1. one Sb atom on free-standing pristine monolayer 1T-PtSe2, at the transition state for passing through: r2SCAN+rVV10 distance from the sheet's mid-plane 1.03 Å, Bader charge of Sb 1.04 e, Hirshfeld moment of Sb 0.03 μB, net spin moment 1 μB, shortest Sb-Pt distance 2.51 Å, shortest Sb-Se distance 2.66 Å